At the HSE06 level, RhNiHg2 (space group P4/mmm) shows a calculated Eg of 0.00 eV.
At the PBEsol level, CuGaSn (space group F-43m) shows an enthalpy of formation of -0.05 eV per atom.
At the r2SCAN level, SrClBr (space group R-3m) (+1% biaxial strain in the (11-20) plane) shows a static εr of 7.9.
According to HSE06, IrRhPt4Al4 (space group C2/m) has an enthalpy of formation of -1.02 eV per atom.
According to r²SCAN+rVV10, Y3Lu3Al2O2 (space group Fmmm) has a density of electronic states g(E) within roughly 0.4 eV on either side of the Fermi level of 0.563 states/eV per atom.
According to HSE06, full-Heusler FeCo2Ge (uniaxially strained by +2.4% along [110], zero transverse strain) (remark: without LO-TO splitting) has a highest Γ-point phonon frequency of 247 cm⁻¹.
At the PBEsol+DMFT level, GeTiO4 (space group C222_1) (lattice parameters set to GeSiO4 values) shows a largest local d moment surviving at long times in the paramagnet of 0.000 Bohr magnetons and a largest instantaneous d-shell magnetic moment of 1.205 Bohr magnetons.
At the r²SCAN+D3(BJ)-ATM level, NaLa2TaS6 (space group R3) shows an average ε∞ of 6.584, a zero-frequency electronic refractive index (directional average) of 2.566 and a Δn (ne − no) of -0.012.
According to DSH, KRbNa2Se2 (space group P4mm) has a calculated direct band gap of 3.971 eV.
According to r2SCAN, Ga3NPSb (space group P3m1) (at a pressure of 2 GPa) has a volumetric change of -2.379 %.
According to PET-OMat-S (machine-learned potential), CuCdZn5Se7 (space group R3m) has a bulk modulus of 54 GPa.
At the PBEsol level, MgCd2HgSe4 (space group Pmm2) shows a lowest optical phonon frequency at Γ (imaginary shown as negative) of 25.99 cm⁻¹, a lattice thermal conductivity (κxx + κyy + κzz)/3 at 300 K of 1.883 W m-1 K-1 and an orientation-averaged phonon thermal conductivity at 300 K for isotopically pure material of 1.901 W m-1 K-1.